| Formula | Space group | System | Functional | Remark | Principal ¹⁴N hyperfine value (smallest in size) [MHz] | Principal ¹⁴N hyperfine value (middle in size) [MHz] | Principal ¹⁴N hyperfine value (largest in size) [MHz] | Core-polarization part of the isotropic ¹⁴N hyperfine coupling [MHz] |
|---|---|---|---|---|---|---|---|---|
| wurtzite GaN | P63mc | B on Ga's site next to F on N's site, charge +1, spin 1/2, about C1 symmetry, nucleus: N with 4 Ga at 1.93 to 1.95 Å, 1.95 Å from the atom with the most spin | HSE06 | this charge is never the stable one | 31.8 | 31.9 | 41.2 | -2.49 |
| wurtzite AlN | P63mc | C on N's site next to Li on Al's site, charge 0, spin 1/2, about Cs symmetry, nucleus: N with 4 Al at 1.88 to 1.92 Å, 3.3 Å from the atom with the most spin, mean of 2 alike | HSE06 | this charge is never the stable one | 2.42 | 2.43 | 7.94 | -1.68 |